Simulation summary

| Compound | Case | Theory | Remark | ¹⁷O quadrupolar coupling constant C_Q [MHz] |
|---|---|---|---|---|
| InGaZnO4 in a low-density amorphous state at 4.75 g/cm³ | O atom (bonded to 1 In and 2 Ga; 2.89 Å from the defect) at an O vacancy holding two H (charge +2; as one H on metal and a hydroxyl; the missing O was bonded to 1 In, 1 Ga and 1 Zn; nearest metals Ga at 1.8 Å, In at 2.1 Å, Zn at 2.6 Å, Ga at 3.1 Å and Zn at 3.8 Å) | HSE06 on r2SCAN geometries | such values missed their lab check; a learned potential made the glass | 5.81 |